Calculated properties

Formula  Space group  System  Theory  Remark  Result
rhombohedral LaNiCu$_2$  R3m  -  TASK  -  D(E) averaged from about 0.2 eV below to about 0.2 eV above E$_F$ 0.469 states/eV per atom; ⟨v$_F$⟩ 4.155 10⁵ m/s
cubic ScHfMo$_4$  F$\bar{4}$3m  10 GPa  optB88-vdW  -  calculated band gap E$_g$ 0.00 eV
cubic TiNH  F$\bar{4}$3m  lattice parameters set to ZrNH values  DFT-PBEsol  -  minimum optical phonon frequency ω$_{min}$ at the Γ point (imaginary modes negative) -340.4 cm⁻¹
tetragonal NaAgCdGeO$_4$  I$\bar{4}$  -  evGW0@PBEsol  -  calculated band gap E$_g$ 2.19 eV
Ag2InBSe4  I-4  -  MACE-MPA-0 (machine-learned potential)  -  minimum optical phonon frequency ω$_{min}$ at the Γ point (imaginary modes negative) 31.15 cm⁻¹
orthorhombic AuSi  Pnma  lattice parameters set to AuAl values  DFT-PBEsol  without LO-TO splitting  top zone-centre optical mode 291 cm⁻¹
HfSiO4  I41/amd  +1.5% uniaxial strain along [001], other dimensions held  hybrid DFT (HSE06)  -  calculated E$_g$ (direct) 7.564 eV; energy relative to the unstrained structure 3.705 meV per atom; uniaxial stress (tension positive) 7.200 GPa
trigonal NaMgTeI  P3m1  -  mBEEF  -  calculated E$_g$ (direct) 3.547 eV